Calculated properties

LuO6V2 (space group P-1, #2) was studied in r2SCAN+U, where its EFG tensor eigenvalue V_zz for Lu equals 14.3 ×10²¹ V/m², its asymmetry parameter η of the Lu EFG tensor equals 0.38, its magnitude of C_Q(Lu) equals 1208 MHz and its Lu NQR frequency ν_NQR (highest line) equals 255 MHz.
Within DFT (r2SCAN), Ag3NbO4 (space group Pmn2_1, #31) is found to have an EFG tensor eigenvalue V_zz for Nb of 2.39 ×10²¹ V/m², an asymmetry parameter η of the Nb EFG tensor of 0.54, a magnitude of C_Q(Nb) of 18.5 MHz and a Nb NQR frequency ν_NQR (highest line) of 3.01 MHz.